ordered Ga0.125Al0.875N (Cm), Ca_Ga center, ordered alloy / DD-RSH-CAM / nearest-neighbour distance dNN of Ca (neighbour: N), charge +2 2.14 Å / off-centre displacement of the Ca atom at charge +2 0.13 Å / nearest-neighbour distance dNN of Ca (neighbour: N), charge +1 2.17 Å / off-centre displacement of the Ca atom at charge +1 0.14 Å / nearest-neighbour distance dNN of Ca (neighbour: N), charge 0 2.17 Å / off-centre displacement of the Ca atom at charge 0 0.12 Å